Calculated properties

Calculations on C2H8CdI2N4Se2 (P2_1/c, monoclinic) with DFT-PBEsol (remark: doubtful: it includes the strain energy of another functional's geometry) yield a ΔHf of -0.34 eV per atom.
Calculations on Ta2Pt3 (P3m1, trigonal) (P = 12 GPa) with PET-OMat-S (machine-learned potential) yield a mean atomic volume of 15.8 Å3/atom.
Calculations on Ag3GeF7 (R3m, rhombohedral) with evGW@r2SCAN yield a calculated VBM–CBM gap of 4.31 eV.
Calculations on Ti2WAl2 (C2/m) with HSEsol yield a lowest optical-branch frequency at the BZ center (negative for an imaginary mode) of 145.9 cm-1.
Calculations on Pb3MnBi2O9 (P-3m1) with TM yield a D(E) averaged from about 0.4 eV below to about 0.4 eV above EF of 0.091 states/eV per atom, a spin polarization around the Fermi energy of 6.25 % and a largest atomic spin magnetic moment of 2.851 Bohr magnetons.
With r2SCAN+rVV10, we obtain for CaMgMn4O10 (Amm2) (remark: not the ground state) a magnetic moment per atom of 0.75 μB per atom.
With r2SCAN+rVV10, we obtain for IrGa4Al (I4/mcm, tetragonal) (-1.2% isotropic strain within the (001) plane) (remark: doubtful: the average over energy may be far from the value at the Fermi level itself, and can even change the other way) a D(E) averaged from about 0.4 eV below to about 0.4 eV above EF of 0.355 states/eV per atom.
Calculations on Sr2ZrPbO6 (P2_1/c, monoclinic) with DFT-HSE06 yield a strong optical absorption onset E_onset at 10 μm⁻¹ of 4.451 eV, a power reflection coefficient at 589 nm of 12.34 %, an optical constant n at 589 nm of 2.083, an optical constant k at λ = 589 nm of 0.000, an optical constant n at 193 nm of 2.282 and an optical constant k at λ = 193 nm of 0.153.
Calculations on Cu3AsTe4 (I-42m) with DFT-PBEsol yield a mean atomic volume of 25.8 Å3/atom.
With DFT-HSE06, we obtain for Ti5W (P6/mmm, hexagonal) a calculated VBM–CBM gap of 0.00 eV.
Calculations on TiRu3 (Pm-3m, cubic) with PBEsol+SOC (remark: doubtful) yield a shear modulus (VRH average) of 116.4 GPa, a VRH Poisson's ratio of 0.314, a polycrystalline longitudinal sound velocity of 6.371 km s⁻¹, a S-wave velocity of the polycrystalline material of 3.317 km s⁻¹ and an elastic-constant Debye temperature TD of 460.9 K.
With MS2, we obtain for ordered Cu2PbSe0.5S0.5Te2 (Cm, monoclinic) a D(E) averaged from about 0.4 eV below to about 0.4 eV above EF of 0.538 states/eV per atom.
Calculations on Zr6CAs (R-3, rhombohedral) with DFT-r2SCAN yield a mean atomic volume of 20.3 Å3/atom.
With DFT-PBEsol, we obtain for Ge2Si5C (P3m1) a ΔHf of 0.26 eV per atom.
Calculations on Co3PdPtNi3 (Fmmm, orthorhombic) with DFT-r2SCAN yield a ΔHf of -0.05 eV per atom.
Calculations on TaPtS4 (P2/m, monoclinic) with rev-vdW-DF2 yield a mean atomic volume of 19.8 Å3/atom.
With MACE-MPA-0 (machine-learned potential), we obtain for Co3Ge2Se2 (R-3m) (remark: without LO-TO splitting) a highest Γ-point phonon frequency of 311 cm-1.
With DFT-PBEsol, we obtain for Sn3Bi2Se6 (P-31m) a mean atomic volume of 28.6 Å3/atom.
With rev-vdW-DF2, we obtain for Cu3TaS3Te (R3m) an electron effective mass m* of 1.18 m₀.
Calculations on C7H9N (Fdd2, orthorhombic) with DD-r2SCANH yield a calculated lowest direct band-gap energy E_dir of 7.170 eV.
Calculations on C3H20N4Se10 (Fmm2, orthorhombic) with HSE06+D3 yield a density ρ of 2.535 g/cm³, an average distance from each atom to its closest neighbor of 1.340 Å, an a of 8.494 Å, a b-axis length of 20.88 Å, a lattice parameter c of 13.32 Å and a mean radius of the first coordination shell around the selenium site of 1.716 Å.
Calculations on C13H10N4S5 (C2, monoclinic) with r2SCAN+D3(BJ)-ATM yield a mh* (harmonic average over directions) of 3.782 m₀.
Calculations on eta-Cu2In (P63/mmc) with AM05 yield a calculated VBM–CBM gap of 0.00 eV.
With HISS, we obtain for Y3Pd4As4 (Immm) (on the lattice of Y3Co4As4) a calculated VBM–CBM gap of 0.00 eV.
Calculations on LiSmPd2P2 (P-3m1, trigonal) (-1.2% [1-100] uniaxial strain) with BEEF-vdW yield a magnetic moment per atom of 0.93 μB per atom.
With DFT-r2SCAN, we obtain for ordered Mg0.25Hg0.75S0.625Se0.375 (P3m1, trigonal) (+2.4% isotropic strain within the (11-20) plane) a mean atomic volume of 27.1 Å3/atom.
Calculations on ordered ScGa0.5Al1.5 (R-3m, rhombohedral) with DFT-PBEsol yield a D(E) averaged from about 0.2 eV below to about 0.2 eV above EF of 0.583 states/eV per atom, a shear modulus (VRH average) of 71.84 GPa, a Hill Young's modulus EH of 171.4 GPa, a C11 of 188.7 GPa, a C12 of 43.73 GPa and a C13 of 47.48 GPa.
Calculations on C12H6N2O2S2 (P21/c) with HSE06+D3(BJ) yield a calculated lowest direct band-gap energy E_dir of 1.629 eV.
Calculations on Ba2Ga7Sn (P-4m2, tetragonal) with PET-OMat-S (machine-learned potential) yield a lowest optical-branch frequency at the BZ center (negative for an imaginary mode) of 48.19 cm-1.
With DFT-r2SCAN, we obtain for Sr4CuAuSb2 (P4/mmm, tetragonal) an electron effective mass m* of 0.17 m₀.
With r2SCAN+SOC, we obtain for NaAu3ZrTe4 (P-42m, tetragonal) (-2.4% isotropic strain within the (100) plane) a mean atomic volume of 29.7 Å3/atom.
With DFT-r2SCAN, we obtain for LaRuSnSi (P2_1/m, monoclinic) an elastic-constant Debye temperature TD of 322.8 K.